First-principles data

* GaAl7V24O72 in #2: DFT (r2SCAN) formation energy per atom -2.6 eV atom⁻¹
* DyMnAl in #74: DFT (r2SCAN) root mean square Fermi velocity 3.59 10⁵ m/s, ωp,a 3.53 eV, plasma frequency along the b axis 3.64 eV, c-axis plasma energy ħω_p 3.89 eV
* PdSbTe in P213: r2SCAN+rVV10 surface energy of the most stable facet and termination 0.57 J/m2, Φ (lowest-energy face, lowest-energy termination) 4.69 eV
* scheelite-type zirconium orthogermanate: a fit to the RPA's screening (on r2SCAN's bands) screening parameter 1.50 Å⁻¹
* BaSr11Lu24O48 in #44: DFT (r2SCAN) volume 14 Å^3/atom
* Ca12MnV7O32 in P1: hybrid DFT (HSE06) theoretical band-gap energy 3.9 eV
* YMn2Ge2 in #139, (103) surface: DFT (r2SCAN) surface energy 1.0 J/m2
* ZrTaC2 in #166: DFT (r2SCAN) formation energy per atom -0.9 eV atom⁻¹
* Cu3InTe4 in I-42m: r2SCAN+rVV10 crystal density 6.27 g/cm3, decomposition energy (negative if stable) 7 meV per atom, E_coh per atom 3.31 eV atom⁻¹, density of states at the Fermi level 0.60 per eV per atom
* antiperovskite Sc3InN in #221, (111) surface: DFT (r2SCAN) surface energy 1.8 J/m2
* TaCo2B2 in #12: DFT (r2SCAN) max. atomic moment 1.15 Bohr magnetons, μ_0M_s 0.00 T, absolute DOS spin polarization at EF 0.00 %, ferromagnetic stabilization energy relative to the lowest competing magnetic order -23 meV per magnetic atom
* OsSi7O16 in #5: DFT (r2SCAN) max. atomic moment 0.90 Bohr magnetons, μ_0M_s 0.06 T